Computed values

## CaCu2Zn2 (space group I4/mmm), neutral Cu vacancy (6-fold site), 30-atom cell
DFT-PBEsol results
density of states within about 0.4 eV of the Fermi level: 0.456 states/eV per atom

## Ca3MgPd8 (space group Cm), neutral C interstitial defect, 36-site supercell
r2SCAN+D3(BJ)-ATM results
density of states within about 0.4 eV of the Fermi level: 0.470 states/eV per atom

## CoGa4Al (space group I4/mcm), Zn incorporated on the Al sublattice, 1 in every 4 substituted
hybrid DFT (HSE06) results
density of states within about 0.4 eV of the Fermi level: 0.334 states/eV per atom

## Mn2V3O8 (space group C2/m), Bi substituting for Mn, 1 in 4
DFT-PBEsol results
density of states within about 0.4 eV of the Fermi level: 0.501 states/eV per atom
spin polarisation near the Fermi level: 58.74 %
net spin moment of the cell: 19.87 μB
largest spin moment on one atom: 4.064 μB

## Tl4CdHgSi2Te8 (space group P-42m)
optPBE-vdW results
mean electron mass: 0.18 m_e

## HfSe2I2 (space group P-1)
rev-vdW-DF2 results
calculated band gap: 1.14 eV

## alpha-NbPd3, Mg incorporated on the Pd sublattice (site 2 of 2), 1 in every 27 substituted
PET-MAD-S 1.6 (machine-learned potential) results
substitution energy: 0.64 eV

## Y3SeS2 (space group P-3m1), neutral Y vacancy (next to 6 S), 24-site supercell
DFT (LDA) results
density of states within about 0.4 eV of the Fermi level: 0.415 states/eV per atom

## Ba4PBiO(100) (space group I4mm), 12.8 Å thick layer
DFT (r2SCAN) results
work function: 2.52 eV

## InAl3P2Sb2 (space group R3m)
DFT-PBEsol results
bulk modulus: 62 GPa

## ScInGaN3 (space group P3m1), neutral Ga vacancy (site 1 of 2), pure-element reservoirs, 36-atom supercell
DFT-PBEsol results
defect formation energy: 7.01 eV

## Sc4Rh2CuZn (space group R-3m), neutral Zn vacancy, pure-element reservoirs, 32-atom supercell
DFT (r2SCAN) results
defect formation energy: 0.96 eV

## Co5Ga6 (space group C2/m), neutral antisite Co on the Ga sublattice (12-fold site), 33-site supercell
DFT (LDA) results
remark: doubtful: the run may have ended in a false, metastable or unconverged electronic or spin state
density of states within about 0.4 eV of the Fermi level: 0.719 states/eV per atom
net spin moment of the cell: 0.000 μB
largest spin moment on one atom: 0.000 μB

## LaRhSb2, (100) film, thickness ≈ 13 Å, indices referred to the ordered cell, Ce substituted for the outermost La
DFT-PBEsol results
net moment: 0.05 μB/atom

## KPbF2Br(100) (space group Cmcm), 8.9 Å thick layer
DFT (r2SCAN) results
electron affinity: 1.96 eV

## Ti5NbRu6 (space group Immm), (001) surface, 6.5 Å film
DFT-PBEsol results
density of states within about 0.2 eV of the Fermi level: 0.778 states/eV per atom

## CaAlSiN3(100) (space group P21), 4.9 Å thick layer
r2SCAN+D3(BJ) results
electron affinity: 1.07 eV

## Sc5InAl2 (space group I4/mcm)
r2SCAN+SOC results
density of states within about 0.4 eV of the Fermi level: 0.921 states/eV per atom

## LaY4Al5 (space group P4/mmm), neutral Y-on-Al antisite (14-fold site), 40-atom cell
r2SCAN+SOC results
density of states within about 0.4 eV of the Fermi level: 0.555 states/eV per atom

## CrIr3 (space group Pm-3m), Nb incorporated on the Cr sublattice, 1 in every 8 substituted
r2SCAN+rVV10 results
density of states within about 0.4 eV of the Fermi level: 0.686 states/eV per atom
spin polarisation near the Fermi level: 35.38 %
largest spin moment on one atom: 2.438 μB

## Sc2In3AlN6 (space group P31m)
MACE-MPA-0 (machine-learned potential) results
shear modulus (Hill average): 51.35 GPa
Young's modulus (Hill average): 135.2 GPa
elastic constant C11: 194.2 GPa
elastic constant C12: 102.2 GPa
elastic constant C13: 77.68 GPa
elastic constant C33: 199.8 GPa

## Ca2Au3Zn4Sn (space group P-4m2), neutral Ca vacancy, 30-site supercell
DFT-PBEsol results
density of states within about 0.4 eV of the Fermi level: 0.397 states/eV per atom

## LaZrCo10 (space group Pmmm), neutral Co vacancy (site 3 of 5), pure-element reservoirs, 24-atom supercell
DFT-PBEsol results
defect formation energy: 1.16 eV

## ZnHfO3 (space group R-3)
SevenNet-0 (machine-learned potential) results
volume: 11.9 Å³/atom

## CuMnSnSe4 (space group Imma)
EV93 results
density of states within about 0.4 eV of the Fermi level: 0.337 states/eV per atom
spin polarisation near the Fermi level: 53.40 %
largest spin moment on one atom: 3.849 μB

## FePtCu (space group Imm2), neutral Fe-on-Cu antisite, 27-atom cell, from the pure elements
SevenNet-l3i5 (machine-learned potential) results
remark: doubtful: it relaxed to a cell whose proportions differ from the given one's by over 8%
defect formation energy: -0.14 eV

## Ba4Au2O (space group I4/mmm)
MACE-MPA-0 (machine-learned potential) results
elastic constant C44: 11.02 GPa
Poisson's ratio (Hill average): 0.301
longitudinal speed of sound in a polycrystal: 2.710 km/s
transverse speed of sound in a polycrystal: 1.446 km/s
elastic Debye temperature: 147.2 K

## Pb3CdSeTe3(010) (space group Cm), 11.0 Å thick layer
DFT-PBEsol results
ionization energy: 4.52 eV

## BaCuSeF(100) (space group P4/nmm), 4.2 Å thick layer
vdW-DF2 results
electron affinity: 3.41 eV

## Mg4Ir2GeSi(11-20) (space group P-6m2), 4.2 Å thick layer
DFT (r2SCAN) results
work function: 3.88 eV

## Ba3Ru2ZnO9 (space group P-3m1), neutral Ru vacancy, pure-element reservoirs, 30-atom supercell
r2SCAN-L results
remark: doubtful: it includes the strain energy of another functional's geometry
defect formation energy: 6.24 eV

## InGaSSe (space group P3m1), sheet, N = 2 layers
HISS results
remark: doubtful
electron affinity: 4.23 eV